compound	space group	case	measured	theory	remark	result
Mo2SSeTe2	P3m1	Sb substituting for Mo (next to 6 Te), 1 in 8	-	rev-vdW-DF2	-	substitution energy 3.06 eV
Cd2SSe	P4/mmm	(110) surface, 10.9 Å film	-	MACE-MPA-0 (machine-learned potential)	-	surface energy 0.20 J/m2
RbO3Cl	R3m	neutral Rb vacancy, 35-atom cell, from the pure elements	-	PBEsol+D3(BJ)	doubtful: it includes the strain energy of another functional's geometry	defect formation energy 5.88 eV
ordered Ta0.5Nb0.5N	No. 174	Ta_{Nb}× (site 3 of 3), 36-atom supercell, referenced to the pure elements	-	DFT-PBEsol	-	defect formation energy 0.00 eV
WMoS2Se2	P-3m1	Fe substituting for W, 1 in 6	-	PBE+D3(BJ)	doubtful: the moment doesn't fit the electron count, so bands are partly filled on this k-mesh	net spin moment of the cell 2.114 μB; largest spin moment on one atom 1.373 μB
ordered InSe0.75S0.25	No. 6	-	-	RPBE	-	mean electron mass 0.10 m_e
InGaSe2	P3m1	sheet, 2 layers	-	r2SCAN+D3(BJ)	-	theoretical band gap 1.45 eV
W2MoS3Se3	Cm	sheet, 2 layers	-	PBE+D3(BJ)	-	cleavage energy 0.56 J/m2
zinc-blende GaAs	-	(110) slab, 18.3 Å thin film	electron affinity 4.07 eV (single crystal, (110) face, photoelectric threshold minus gap)	PBE+D3(BJ)	-	electron affinity 4.24 eV
ordered Al0.25In0.75Sb	No. 215	-	-	DFT-PBEsol	-	energy of mixing from AlSb and InSb in the F-43m structure 5.638 meV/atom
HfTiSe2Te2	No. 6	-	-	rev-vdW-DF2	-	theoretical band gap 0.00 eV
α-quartz GeO2	P3221	(0001) surface, 15.2 Å film	-	DFT-r2SCAN	-	surface energy 0.74 J/m2
HfZrN2	P-6m2	(11-20) surface, 6.3 Å film	-	DFT-PBE	-	density of states within about 0.2 eV of the Fermi level 0.554 states/eV per atom
ordered Ga0.625Al0.375N	No. 156	Si_{Ga} (site 2 of 5), 1 in every 15 substituted	-	r2SCAN+D3(BJ)-ATM	-	substitution energy 0.79 eV
platinum cadmium arsenide (Pt5CdAs)	No. 123	P_{As}, 1 in every 4 substituted	-	PET-OMAD-S (machine-learned potential)	-	substitution energy -0.86 eV
La5Sn3	P63/mcm	-	-	r2SCAN+rVV10	-	density of states within about 0.4 eV of the Fermi level 0.901 states/eV per atom